Computed values

Task: estimate the DD-RSH-CAM result for Ca(B) in monoclinic Al7BN8 in Cm (ordered alloy).
Answer: nearest-neighbor Ca-N distance (charge state +1) 2.21 Å, off-center displacement of Ca (charge state +1) 0.18 Å, nearest-neighbor Ca-N distance (charge state 0) 2.23 Å, off-center displacement of Ca (charge state 0) 0.15 Å, nearest-neighbor Ca-N distance (charge state -1) 2.24 Å and off-center displacement of Ca (charge state -1) 0.18 Å